Simulation summary

According to r2SCAN+rVV10, the etch step (*O)(*Si)(*SiH)SiF + HF(g) → (*Si)(*SiH)SiF2···*OH (HF adding across the Si-O back bond; O inserted in one of its back bonds) on H/Si(100)-(2×1) with H-Si-Si-H dimers (periodic slab with a lateral area of 1.18 nm²) (remark: its k-points omit Γ, so the gap may be too wide) has a calculated gap of the thin slab with its surface states (before the step) of 1.85 eV, a calculated gap of the thin slab with its surface states (at the transition state) of 1.83 eV and a calculated gap of the thin slab with its surface states (with the products adsorbed) of 1.78 eV. According to HSE06-D3(BJ)//r2SCAN+rVV10, the etch step (*N)2(*NH)Si(OH) + H2O(g) → (*N)(*NH)Si(OH)2 + *NH (H2O breaking the Si-N back bond (to *N)) on β-Si3N4(0001) (OH: 6.0 nm⁻², NH: 6.0 nm⁻²) (periodic slab with a lateral area of 1.50 nm²) (remark: one edge is a state of the slab's back; the surface is metastable, as it has a lower form) has a calculated gap of the thin slab with its surface states (before the step) of 5.02 eV, a highest occupied level of the slab (before the step, relative to vacuum) of -7.26 eV, a lowest unoccupied level of the slab (before the step, relative to vacuum) of -2.24 eV and a calculated gap of the thin slab with its surface states (with the products adsorbed) of 5.05 eV. According to HSE06-D3(BJ)//r2SCAN+rVV10, the etch step (*O)3Si(OH) + H2O(g) → (*O)2Si(OH)2 + *OH (H2O breaking the Si-O back bond, with a neighbouring group of the surface as the proton's relay) on SiO2(101) surface in the α-cristobalite phase with a silanol number of 4.9 OH/nm² (single silanols) (periodic slab with a lateral area of 1.63 nm²) has a calculated gap of the thin slab with its surface states (before the step) of 7.75 eV, a highest occupied level of the slab (before the step, relative to vacuum) of -9.19 eV, a lowest unoccupied level of the slab (before the step, relative to vacuum) of -1.44 eV, a calculated gap of the thin slab with its surface states (at the transition state) of 7.26 eV and a calculated gap of the thin slab with its surface states (with the products adsorbed) of 7.60 eV. At the HSE06-D3(BJ)//r2SCAN+rVV10 level, the etch step (*Ge)2GeF2 + HCl(g) → (*Ge)GeClF2 + *GeH (HCl breaking the Ge-Ge back bond; once the site has reacted with 1 HF) on H/Ge(100)-(2×1) with H-Ge-Ge-H dimers (periodic slab with a lateral area of 1.28 nm²) (remark: its k-points omit Γ, so the gap may be too wide) shows a calculated gap of the thin slab with its surface states (before the step) of 1.84 eV, a highest occupied level of the slab (before the step, relative to vacuum) of -5.46 eV, a lowest unoccupied level of the slab (before the step, relative to vacuum) of -3.62 eV, a calculated gap of the thin slab with its surface states (at the transition state) of 1.44 eV and a calculated gap of the thin slab with its surface states (with the products adsorbed) of 1.85 eV. According to HSE06-D3(BJ)//r2SCAN+rVV10, the etch step (*Si)GeH3 + *Si-H → *Si + *Si + GeH4(g) (GeH4 leaving, with a neighbour's H; once the site has reacted with 2 H2) on Si0.5Ge0.5(100)-2×1 with one H saturating the dangling bond of each dimer atom (Ge site with initial Ge-H bond lengths of 1.53, 1.53 and 1.54 Å and Ge-Si of 2.39 Å, cleavage of the 2.39 Å bond, 1.22 nm² surface cell) (remark: its k-points omit Γ, so the gap may be too wide; one random arrangement of the alloy) has a calculated gap of the thin slab with its surface states (before the step) of 2.19 eV, a highest occupied level of the slab (before the step, relative to vacuum) of -5.31 eV, a lowest unoccupied level of the slab (before the step, relative to vacuum) of -3.12 eV and a calculated gap of the thin slab with its surface states (at the transition state) of 1.02 eV.